With DFT (PBEsol), we obtain for Cu3Au-type PtNi3 (+3% uniaxial strain along [110], other dimensions held) an average nearest-neighbor distance of 2.545 Å, a minimum first-shell distance around Ni of 2.545 Å and a d_max from Ni to its first coordination shell of 2.621 Å.
With DFT (r2SCAN), we obtain for cubic MnS2 [#227] (on the lattice of TiS2) an average nearest-neighbor distance of 2.368 Å and an average of the 6 shortest interatomic distances from the Mn site of 2.368 Å.
Calculations on CaNiAl4Ge2 [R-3m] (on the lattice of CaAuAl4Ge2) with DFT (r2SCAN) yield an average nearest-neighbor distance of 2.580 Å and an average of the 8 shortest interatomic distances from the Ni site of 2.498 Å.
Calculations on monoclinic Hf4TeSe3 [#5] (+1.6% biaxial strain in the (010) plane, other dimensions held) with DFT (r2SCAN) yield an average nearest-neighbor distance of 2.755 Å, a minimum first-shell distance around Se of 2.733 Å and a d_max from Se to its first coordination shell of 2.809 Å.
Calculations on Zr2HfS4Se2 [Cm] (on the lattice of Zr2TiS4Se2) with r2SCAN+D3(BJ) yield an average nearest-neighbor distance of 2.558 Å and an average of the 6 shortest interatomic distances from the Hf site of 2.583 Å.
Calculations on tetragonal La2Ir3NiP4 [#115] (+3.6% shear strain between [110] and [001]) with DFT (r2SCAN) (remark: doubtful: the cells may differ in a second way, such as a distortion that only some of them made, so their differences needn't come from the stated change) yield an average nearest-neighbor distance of 2.509 Å, a minimum first-shell distance around P of 2.341 Å and a d_max from P to its first coordination shell of 2.549 Å.
With DFT (r2SCAN), we obtain for tetragonal Au2MgZn [#123] (on the lattice of Au2AgZn) an average nearest-neighbor distance of 2.799 Å and an average of the 12 shortest interatomic distances from the Mg site of 2.894 Å.
With DFT (r2SCAN), we obtain for cubic ZrPt7 [#225] (+3% uniaxial strain along [111], other dimensions held) an average nearest-neighbor distance of 2.819 Å, a minimum first-shell distance around Pt of 2.819 Å and a d_max from Pt to its first coordination shell of 2.876 Å.